Simulation summary

Formula & Symmetry & Functional & Result \\
\hline
RaSr$_2$O$_3$ & P-3m1 & r²SCAN & mean Bader charge on radium atoms 1.50 e; mean Bader charge on strontium atoms 1.54 e; mean Bader charge on oxygen atoms -1.53 e \\
YMg$_3$Rh & P2$_1$/m & r²SCAN & mean Bader charge on yttrium atoms 1.50 e; mean Bader charge on magnesium atoms 0.74 e; mean Bader charge on rhodium atoms -3.72 e \\